r2SCAN meta-GGA predicts that an O atom (neighbours Ga at 1.82 Å (which has 4 O), Zn at 1.88 Å (3 O), In at 2.54 Å (4 O); 3.37 Å from the defect) at an O vacancy (charge 0; the missing O was bonded to 2 In and 1 Ga; nearest metals In at 1.5 Å, Ga at 1.9 Å, Zn at 3.0 Å, In at 3.1 Å and Ga at 3.4 Å) in low-density a-InGaZnO$_{4}$ (ρ = 4.75 g/cm³) (remark: not checked against measurements; a learned potential made the glass; includes a lasting rearrangement of the glass; with the core hole its sign may differ) has an initial-state O 1s core-level binding energy shift relative to the O average in the defect-free film of -0.53 eV and an initial-state O 1s core-level shift (CLS) from the same atom's binding energy in the pristine structure of -0.80 eV.